Q: What does DFT (PBEsol) give for CoCuPt (P6₃/mmc)?
A: The volume is 13 Å³/atom.

Task: estimate the DFT (PBE) result for FePtPdNi (Cmmm) (+0.75% biaxial strain in the (001) plane).
Answer: magnetic moment 1.1 μB/atom